Compound	Space group	Theory	Onset of direct absorption at 1 per μm [eV]	Computed onset above band gap [eV]	Onset of direct absorption at 10 per μm [eV]	Direct absorption at 589 nm [per μm]	Efficiency of an ideal solar cell 0.5 μm thick by direct absorption [%]
K5TaO5	C2/c	r²SCAN shifted to the HSE06 gap	4.28	0.14	5.40	0.00	0.0
C4H8F4MoN2O4Zn	P3121, trigonal	r²SCAN+rVV10 shifted to the HSE06 gap	4.74	0.38	5.44	0.00	0.0
C5H12ClGaO	P21/c, monoclinic	r²SCAN+rVV10 shifted to the HSE06 gap	6.35	0.03	7.02	0.00	0.0
magnesium aluminum oxide MgAl2O4	Pnma, orthorhombic	r²SCAN shifted to the HSE06 gap	6.01	0.13	6.99	0.00	0.0
LiBH4·H2O	P21/c, monoclinic	r²SCAN+rVV10 shifted to the HSE06 gap	8.10	0.14	8.57	0.00	0.0
monoclinic BaCO3	P21/m, monoclinic	r²SCAN shifted to the HSE06 gap	7.23	0.95	7.87	0.00	0.0
sodium manganese plutonium bromide NaMnPuBr6	P-31c, trigonal	r²SCAN+U+rVV10 shifted to the HSE06 gap	4.68	1.31	5.57	0.00	0.3
Ge2OF4	Cc	r²SCAN+rVV10 shifted to the HSE06 gap	5.37	0.22	5.62	0.00	0.0
LiFe(SeO4)2	C2/m, monoclinic	r²SCAN+U shifted to the HSE06 gap	3.76	0.26	4.18	0.00	0.5
Na3Al(HPO4)(PO4)(OH)	C2/m, monoclinic	r²SCAN shifted to the HSE06 gap	7.94	1.46	8.53	0.00	0.0
LiNbO3-type ZnGeO3	-	r²SCAN shifted to the HSE06 gap	4.32	0.64	5.03	0.00	0.1
silver copper fluoride Ag2CuF4	Cmmm, orthorhombic	r²SCAN shifted to the HSE06 gap	3.38	0.62	4.19	0.00	1.7